First-principles data

Crystal	Symmetry	System	Method	Remark	Result
Ba4Al8O15	P6322	-	r²SCAN	-	net magnetic moment μ 0.00 μB/atom
Zn₃Sn	Fm3̄m	-	r²SCAN	-	ρ 7.13 g/cc; energy above the convex hull of competing phases 281 meV atom⁻¹; crystal binding energy relative to isolated atoms 1.64 eV atom⁻¹; total DOS at the Fermi energy 0.36 per eV per atom
(100)-oriented KBa₃Hf₂Nb₂O₁₂ surface	P4/mmm	-	r²SCAN+rVV10	-	surface formation energy 1.32 J m-2
SrSbSe₂F	Pca2₁	-	r²SCAN+rVV10	-	modulus of rigidity 13 GPa; modulus of elasticity in tension 33 GPa
Au3InO6	R-3	-	HSE06	-	computed band gap Eg 0.82 eV
ZnSi₂O₅	Cccm	no spin	r²SCAN+U	-	ρ 2.89 g/cc
GaV₃O₉	C2/c	-	r²SCAN	-	modulus of rigidity 30 GPa; modulus of elasticity in tension 74 GPa
AlGe₈Sb	Imm2	-	HSE06	-	computed band gap Eg 0.64 eV
(110)-oriented CuBe₂AlTe₄ surface	I4̄	-	r²SCAN+rVV10	may be polar	surface formation energy 0.61 J m-2
Ga₂TaNb₃O₁₂	C2/m	-	r²SCAN	-	volume per atom 11.2 Å³ per atom
(101)-oriented BaTe₃O₈ surface	P4₂/m	-	r²SCAN+rVV10	-	surface formation energy 0.95 J m-2
PaB12	P63/mmc	(10-11) surface	r²SCAN	-	surface formation energy 2.48 J m-2
W₄NiOs₅	Amm2	-	r²SCAN, with independent particles	-	Im(ñ) of the film at 365 nm 3.34; index of refraction of the film at 365 nm 3.54
TmMg₇Pd₈Sn₈	F4̄3m	-	r²SCAN	-	formation enthalpy -0.59 eV atom⁻¹
Sc₂RuSn	F4̄3m	-	r²SCAN	-	incompressibility 125 GPa
sodium cuprate(III)	Pnma	temperature: 300	HSE06	-	lattice part of the thermal conductivity parallel to c at 300 K (Boltzmann transport theory, HSE06 hybrid DFT) 2.64 W/(m K)
hieratite (potassium fluorosilicate)	-	temperature: 300	Boltzmann equation in r²SCAN	-	mean ratio of phonon line width to phonon frequency at 300 K (DFT-BTE, r2SCAN) 19.80 %
cubic pyrochlore yttrium pyrogermanate	-	temperature: 300	r²SCAN	-	κL along c at 300 K (r2SCAN-BTE) 7.62 W/(m K)
(101)-oriented Rh₂PdIn₃Ge₄ surface	I4/mmm	-	r²SCAN	-	electron work function 4.15 eV
Ca₄LaBiTa₂O₁₂	P1	-	r²SCAN	-	modulus of rigidity 63 GPa; modulus of elasticity in tension 162 GPa
SrAl₂O(BO₃)₂	P312	-	r²SCAN	-	computed band gap Eg 5.29 eV
Tl₂HgSnTe₄	I4̄2m	-	G0W0 from r²SCAN (with r²SCAN's spin-orbit coupling added)	-	smallest direct bandgap in single-shot GW (G₀W₀) with spin–orbit effects 0.89 eV; computed minimum direct gap minus fundamental gap from G0W0 with spin-orbit coupling 0.34 eV
Fe₂CoNi₅	I4/mmm	-	r²SCAN	-	volume per atom 10.8 Å³ per atom
AgCu₂Sc₃Se₆	C2/m	-	r²SCAN	-	formation enthalpy -1.27 eV atom⁻¹